r²SCAN predicts that BaTiP2S8 in P-3 has a theoretical band gap of 0.96 eV.
HSE predicts that Na5AsS4Cl2 in Amm2 has a theoretical band gap of 3.22 eV.
HSE gives trigonal IrCrFeO₆ in #163 a theoretical band gap of 0.52 eV.
HSE gives orthorhombic Ni₂CuSe₄ in #65 a theoretical band gap of 0.00 eV.
HSE gives rhombohedral Ni₂MnTi₃P₆O₂₄ in #146 a theoretical band gap of 2.14 eV.
HSE gives orthorhombic PbZnCs₂ in #63 a theoretical band gap of 0.69 eV.
HSE predicts that rhombohedral MnTi₂P₃O₁₂ in #167 has a theoretical band gap of 0.41 eV.
HSE predicts that tetragonal Yb₄Si₂O₇S₃ in #141 has a theoretical band gap of 0.77 eV.